At the r²SCAN+rVV10 level, Ni2SnO4 (#227) (remark: not the ground state) shows an electron effective mass m* of 0.33 m₀.
According to r²SCAN, Cs4Au2SbP (#38) has a hole effective mass mh* harmonically averaged over directions of 1.035 m₀, a maximum zone-centre phonon frequency ω_max of the modelled cell of 299.5 cm^-1 and a mixing enthalpy with respect to Cmcm Cs2AuSb and Cmcm Cs2AuP of 0.057 meV per atom.
According to r²SCAN+rVV10, CdGeI4 (#10) has a maximum zone-centre phonon frequency ω_max of the modelled cell of 164.0 cm^-1 and a mixing enthalpy with respect to R-3m GeI2 and R-3m CdI2 of 4.695 meV per atom.
According to GGA-PBEsol, In2SSe2 (C2/m) has a softest optical mode frequency at q = 0 (negative if unstable) of 37.53 cm^-1.
At the GGA-PBEsol level, PdNi2Al (#123) (at 5 GPa) (remark: without LO-TO splitting) shows an ω_max(Γ) of 327 cm^-1.
According to GGA-PBEsol, perovskite BiInO3 (#33) has a calculated smallest direct gap of 2.959 eV.
According to SCAN+rVV10, chalcopyrite CuInTe2 (-3% uniaxial strain along [100]) has an elastic strain energy of 3.213 meV per atom and an axial stress under uniaxial loading (tensile positive) of -1.013 GPa.
According to HSE, In3Al2AsSb4 (#160) (-0.5% biaxial strain in the (0001) plane) has a calculated band-gap energy of 0.32 eV.
According to SOGGA11, Ti2MoZr6N3 (#12) (-3% uniaxial strain along [010]) has a volume per atom of 16.7 Å³ per atom.
According to r²SCAN, SnCGeSi5 (#25) (+6.75% shear strain between [001] and [010]) has a DOS within ~0.2 eV of EF of 0.068 states/eV per atom, an elastic strain energy of 20.32 meV per atom and a shear stress of 5.018 GPa.
At the HISS+SOC level, CdZn3Se3Te (#25) shows a transverse acoustic velocity vT in polycrystalline form of 2.179 km/s and a Debye temperature derived from elastic moduli of 246.5 K.
At the LDA level, Ta4AlC2As (#187) shows a ΔEf of -0.59 eV per atom.
At the HSE level, SiSSe (#9) shows a volume per atom of 24.7 Å³ per atom.
According to PET-MAD-S 1.6 (machine-learned potential), Au3VSe4 (#215) (+1.5% biaxial strain in the (110) plane, other dimensions held) (remark: without LO-TO splitting) has an ω_max(Γ) of 283 cm^-1.
According to GGA-PBEsol, SrAgSb (#187) (remark: doubtful: two programs disagree under PBEsol) has a ρph(300 K) along c of 109.4 micro-ohm cm and an electron-phonon coupling constant λ of 0.216.
At the SOGGA11 level, WSe3 (#221) (+2.4% biaxial strain in the (001) plane, other dimensions held) (remark: doubtful) shows a softest optical mode frequency at q = 0 (negative if unstable) of -82.94 cm^-1.
According to optB88-vdW, Sn4SSe2Te (#160) (remark: doubtful: the gap is so narrow that the bands may be inverted) has an electron effective mass m* of 0.15 m₀.
At the GGA-PBEsol level, Dy2AsO2 (#139) shows a volume per atom of 17.2 Å³ per atom.
At the MS0 level, Sr2GeSe3 (#164) shows a ΔEf of -1.46 eV per atom.
According to PET-OMat-S (machine-learned potential), MnPt5 (Cmmm) has an incompressibility of 191 GPa.
According to r²SCAN, Li3Ti3Ir3SnSi2 (#44) (+0.75% biaxial strain in the (100) plane) (remark: without LO-TO splitting) has an ω_max(Γ) of 478 cm^-1.
According to GGA-PBEsol, Hf2ZrNb6Mo3 (#65) has a density of 10.03 g cm⁻³, a mean NN distance of 2.800 angstrom, a lattice constant c of 6.870 angstrom, an average distance d_avg from Hf to the 14 nearest atoms of 3.102 angstrom and an average distance d_avg from Zr to the 14 nearest atoms of 3.109 angstrom.
At the PET-OMat-S (machine-learned potential) level, CaLaZnCu (#156) shows an elastic stiffness c44 of 16.34 GPa, a Poisson's ratio νH in the Hill approximation of 0.313, a polycrystalline longitudinal sound velocity of 3.754 km/s, a transverse acoustic velocity vT in polycrystalline form of 1.959 km/s and a Debye temperature derived from elastic moduli of 219.0 K.
At the MACE-MPA-0 (machine-learned potential) level, IrRhZnGa (F-43m) (+3% biaxial strain in the (110) plane) shows a softest optical mode frequency at q = 0 (negative if unstable) of 128.2 cm^-1.
At the r²SCAN level, IrPt2Ni (#47) (remark: doubtful) shows an incompressibility of 264 GPa.
At the r²SCAN level, Mg4MnSe2Te3 (#44) (remark: not the ground state) shows a net magnetization of 0.50 μB per atom.
At the HSE level, CsTaO3 (#65) shows a density of 8.127 g cm⁻³, a mean NN distance of 2.182 angstrom, a lattice constant a of 6.167 angstrom, a cell parameter along the b axis of 12.01 angstrom, a lattice constant c of 3.992 angstrom and an average of the 12 shortest interatomic distances from the Cs site of 3.023 angstrom.
At the r²SCAN level, MoRuIrO6 (#156) (-1% biaxial strain in the (0001) plane) shows an out-of-plane strain ε⊥ for the (0001) orientation of 0.848 %.
At the BLYP level, Ba2Ag8ZnHg (P-6m2) shows a volume per atom of 25.6 Å³ per atom.
According to rVV10, W4S3Se5 (#156) (-2.4% biaxial strain in the (0001) plane) has an elastic strain energy of 17.70 meV per atom and a half-trace of the in-plane stress tensor (compression negative) of -6.056 GPa.
At the RPA@r²SCAN level, LiAlC2O6 (R-3) shows a ΔEf of -2.12 eV per atom.
At the MS0 level, CaLa2InS (#123) shows a DOS within ~0.2 eV of EF of 0.491 states/eV per atom.